{"formula": "Rb₂LiNp₃O₁₂", "sg": "#166", "xc": "r²SCAN + spin-orbit coupling", "valence-band spin splitting [meV]": 0.00, "coefficient α of the SOC-induced valence-band spin splitting [eV Å]": 0.00, "conduction-band spin splitting [meV]": 0.00, "conduction band spin splitting parameter α_c [eV Å]": 0.00}
{"formula": "Y₂MgPtO₆", "sg": "#14", "xc": "r²SCAN + spin-orbit coupling", "valence-band spin splitting [meV]": 0.00, "coefficient α of the SOC-induced valence-band spin splitting [eV Å]": 0.00, "conduction-band spin splitting [meV]": 0.00, "conduction band spin splitting parameter α_c [eV Å]": 0.00}
{"formula": "SrSn₂Se₃", "sg": "#26", "xc": "r²SCAN + spin-orbit coupling", "valence-band spin splitting [meV]": 43, "coefficient α of the SOC-induced valence-band spin splitting [eV Å]": 0.62, "conduction-band spin splitting [meV]": 0.00, "conduction band spin splitting parameter α_c [eV Å]": 0.18}
{"formula": "BiZrNbO₆", "sg": "#163", "xc": "r²SCAN + spin-orbit coupling", "valence-band spin splitting [meV]": 0.00, "coefficient α of the SOC-induced valence-band spin splitting [eV Å]": 0.00, "conduction-band spin splitting [meV]": 0.00, "conduction band spin splitting parameter α_c [eV Å]": 0.00}
{"formula": "SrAg2GeSe4", "sg": "I222", "xc": "r²SCAN + spin-orbit coupling", "valence-band spin splitting [meV]": 0.00, "coefficient α of the SOC-induced valence-band spin splitting [eV Å]": 0.09, "conduction-band spin splitting [meV]": 0.00, "conduction band spin splitting parameter α_c [eV Å]": 0.07}
{"formula": "C₁₄H₁₁N₃O₄", "sg": "#4", "xc": "r²SCAN + spin-orbit coupling", "valence-band spin splitting [meV]": 0.00, "conduction-band spin splitting [meV]": 0.00}
{"formula": "C₈H₁₆Cl₂N₄O₂", "sg": "#4", "xc": "r²SCAN + spin-orbit coupling", "valence-band spin splitting [meV]": 1, "conduction-band spin splitting [meV]": 0.00}
{"formula": "Tl₂Ag₂GeTe₄", "sg": "#42", "xc": "r²SCAN + spin-orbit coupling", "valence-band spin splitting [meV]": 9, "coefficient α of the SOC-induced valence-band spin splitting [eV Å]": 0.20, "conduction-band spin splitting [meV]": 15}
{"formula": "NbSbO₅", "sg": "#15", "xc": "r²SCAN + spin-orbit coupling", "valence-band spin splitting [meV]": 0.00, "coefficient α of the SOC-induced valence-band spin splitting [eV Å]": 0.00, "conduction-band spin splitting [meV]": 0.00, "conduction band spin splitting parameter α_c [eV Å]": 0.00}
{"formula": "C₁₆H₁₆BClFeO₃", "sg": "#2", "xc": "r²SCAN + spin-orbit coupling", "valence-band spin splitting [meV]": 0.00, "coefficient α of the SOC-induced valence-band spin splitting [eV Å]": 0.00, "conduction-band spin splitting [meV]": 0.00, "conduction band spin splitting parameter α_c [eV Å]": 0.00}
{"formula": "Sr4N2IBr", "sg": "R-3m", "xc": "r²SCAN + spin-orbit coupling", "valence-band spin splitting [meV]": 0.00, "coefficient α of the SOC-induced valence-band spin splitting [eV Å]": 0.00, "conduction-band spin splitting [meV]": 0.00, "conduction band spin splitting parameter α_c [eV Å]": 0.00}
{"formula": "AgAuGa₂Se₄", "sg": "#82", "xc": "r²SCAN + spin-orbit coupling", "valence-band spin splitting [meV]": 12, "coefficient α of the SOC-induced valence-band spin splitting [eV Å]": 0.27, "conduction-band spin splitting [meV]": 7, "conduction band spin splitting parameter α_c [eV Å]": 0.66}
{"formula": "Tl₆TaVS₈", "sg": "#215", "xc": "r²SCAN + spin-orbit coupling", "valence-band spin splitting [meV]": 0.00, "coefficient α of the SOC-induced valence-band spin splitting [eV Å]": 0.06, "conduction-band spin splitting [meV]": 0.00}
{"formula": "FrLi₅(BO₃)₂", "sg": "#15", "xc": "r²SCAN + spin-orbit coupling", "valence-band spin splitting [meV]": 0.00, "coefficient α of the SOC-induced valence-band spin splitting [eV Å]": 0.00, "conduction-band spin splitting [meV]": 0.00, "conduction band spin splitting parameter α_c [eV Å]": 0.00}
{"formula": "KLiPbF₄", "sg": "#11", "xc": "r²SCAN + spin-orbit coupling", "valence-band spin splitting [meV]": 0.00, "coefficient α of the SOC-induced valence-band spin splitting [eV Å]": 0.00, "conduction-band spin splitting [meV]": 0.00, "conduction band spin splitting parameter α_c [eV Å]": 0.00}
{"formula": "Ti₂NiOsSb₂", "sg": "#122", "xc": "r²SCAN + spin-orbit coupling", "valence-band spin splitting [meV]": 0.00, "conduction-band spin splitting [meV]": 0.00}